DFT-r2SCAN gives GaIrNiTa (I4̄m2) a ρλ along the worst axis of 124 ×10⁻¹⁶ Ω m² and a current spin polarisation P of -8 %.
DFT-r2SCAN predicts that MgRuBi (I4/mmm) has a ρλ along the worst axis of 36.5 ×10⁻¹⁶ Ω m².
DFT-r2SCAN gives Ga₂In₄Sr (Cmmm) a ρλ along the worst axis of 16.9 ×10⁻¹⁶ Ω m².
DFT-r2SCAN predicts that Sn₂AgLa (Cmcm) has a ρλ along the worst axis of 52.0 ×10⁻¹⁶ Ω m².
DFT-r2SCAN predicts that GaZr₄Sb (P4/mcc) has a ρλ along the worst axis of 31.1 ×10⁻¹⁶ Ω m².
DFT-r2SCAN gives InV₄C₂P (P6̄m2) a ρλ along the worst axis of 26.3 ×10⁻¹⁶ Ω m².
DFT-r2SCAN gives CdLa₅Si₂ (I4/mcm) a ρλ along the worst axis of 34.0 ×10⁻¹⁶ Ω m².
DFT-r2SCAN predicts that MoZrHf (I4mm) has a ρλ along the worst axis of 17.5 ×10⁻¹⁶ Ω m² and a current spin polarisation P of 31 %.